Compound; Space group; Case; Method; Remark; Result; measured
ordered InP0.5Sb0.5; R3m; in the In2AsSb lattice; PET-MAD-S 1.6 (machine-learned potential); without LO-TO splitting; maximum zone-center phonon frequency (no LO-TO splitting) 303 1/cm; -
Zn2SO; Pmc2_1; -; PBEsol; -; "average κ_L at 300 K 18.36 W m-1 K-1; average lattice thermal conductivity of the isotopically pure crystal at 300 K 19.13 W m-1 K-1"; -
AlB2-type MgB2; -; +3% axial strain along [11-20] at fixed cross-section; PET-OMAD-S (machine-learned potential); without LO-TO splitting; maximum zone-center phonon frequency (no LO-TO splitting) 717 1/cm; -
VKI3; P6_3/mmc; -; B3LYP; not the ground state; computed band-gap energy 3.60 eV; -
ordered Ga0.625Al0.375Sb; P3m1; -; r²SCAN; -; formation energy per atom -0.23 eV per atom; -
ZnNi2Pt; I-4m2; -; PBEsol; -; "electronic DOS in a window of about ±0.2 eV centered on the Fermi energy 1.151 states/eV per atom; ⟨v_F⟩ 2.216 10⁵ m/s; spin polarization near the Fermi level -54.86 %; polycrystalline shear modulus in the Voigt-Reuss-Hill approximation 70.15 GPa; isotropic Young's modulus in the Voigt–Reuss–Hill (VRH) scheme 189.4 GPa; elastic tensor component C11 260.3 GPa"; -
δ1-MoN; -; -; GW (G0W0@PBEsol); -; computed band-gap energy 0.00 eV; MoN (phase not stated): band gap = 0 eV (a metal, no gap)
Pt4VMnMo2; Cmmm; -; PBEsol+DMFT; -; "largest lasting magnetic moment of any d shell in the paramagnetic regime 3.096 μ_B; maximum equal-time d-shell moment 3.390 μ_B"; -
PdLaGe2Si; I4mm; biaxially strained by -2% in the (100) plane; MS2; -; computed band-gap energy 0.00 eV; -
Sr6Al4As5P3; P1; -; MS-B86bl; doubtful: it includes the strain energy of another functional's geometry; ΔH_mix relative to Sr3Al2P4 (C2/c) and Sr3Al2As4 (C2/c) -0.803 meV per atom; -
Al3Cu2; P-3m1; under uniaxial strain of +2% in the [11-20] direction; PBEsol; -; min. optical phonon freq. at Γ (imag. as negative) 112.2 1/cm; -
BeHg4S4Te; Imm2; -; BEEF-vdW; -; formation energy per atom -0.15 eV per atom; -
ordered ScTe0.5S0.5; P6_3/mmc; -; PBEsol; -; formation energy per atom -1.68 eV per atom; -
MgB2SeS3; Cm; biaxially strained by +0.75% in the (100) plane; PBEsol; -; computed smallest valence-to-conduction band gap at the same k-point 1.949 eV; -
Al8NiTi2; P4/mmm; -; EAM (force field); -; volume 17.2 Å³/atom; -
In2Ga2Te5Se; Cm; -; HSE06+D3(BJ); -; computed band-gap energy 1.03 eV; -
Ga2Cu2ZrLu; P-6m2; -; HSE06; -; volume 17.7 Å³/atom; -
Al3Ga4InAs8; R3m; -; HSE06; -; "computed smallest valence-to-conduction band gap at the same k-point 1.195 eV; orientationally averaged effective hole mass (harmonic average) 0.252 m0"; -
Zn6CdO7; R3m; -; PET-OMAD-S (machine-learned potential); -; "elastic tensor component C44 27.49 GPa; Poisson's ratio from the Hill-averaged bulk and shear moduli 0.384; aggregate compressional wave velocity V_P 5.513 km/s; polycrystalline transverse sound velocity 2.396 km/s; θ_D from elastic constants 348.8 K"; -
Sn2FeMn; Fm-3m; -; HSE06; -; formation energy per atom 0.24 eV per atom; -
BaGa4Ge3; P4/mmm; -; HSE06; -; volume 22.0 Å³/atom; -
TiNb2Mo3; Amm2; -; PBEsol; -; "electronic DOS in a window of about ±0.2 eV centered on the Fermi energy 0.967 states/eV per atom; polycrystalline shear modulus in the Voigt-Reuss-Hill approximation 66.10 GPa; isotropic Young's modulus in the Voigt–Reuss–Hill (VRH) scheme 179.7 GPa; isotropically averaged Drude plasma energy 6.419 eV; ρ × λ (directional average) 6.735 10⁻¹⁶ Ω m²; Poisson's ratio from the Hill-averaged bulk and shear moduli 0.359"; -
Sc3IrRh2Ga3; P-62m; -; LDA (VWN); doubtful; electronic DOS in a window of about ±0.2 eV centered on the Fermi energy 0.653 states/eV per atom; -
AlGa2InN2As2; Pm; at 2 GPa; r²SCAN; -; "maximum first-shell bond length around arsenic 2.508 Å; change in cell volume -1.870 %"; -